First-principles data

the bimolecular gas-phase insertion step SiCl<sub>2</sub> + Ga(CH<sub>3</sub>)<sub>3</sub> → Ga(SiCl<sub>2</sub>CH<sub>3</sub>)(CH<sub>3</sub>)<sub>2</sub> was studied in ωB97X-D3(BJ), where its charge on the gallium centre in the product by Hirshfeld partitioning equals 0.43 e and its charge on the silicon centre in the product by Hirshfeld partitioning equals 0.22 e.